DFT results

Q: What does r2SCAN+rVV10 give for Rb2NaCuCl6 (space group I4/mmm) (no spin)?
A: The crystal density is 3.04 g/cm³ and the cohesive energy is 3.07 eV/atom.